compound; space group; case; functional; remark; γ_surf [J/m^2]
Ag16AuTa15O48 (silver gold tantalum oxide); R-3, no. 148; (10-14) facet; DFT-r2SCAN; may be polar; 1.09
Hg10GeTcSe4S8; P1; (010) surface; r²SCAN+rVV10; -; 0.20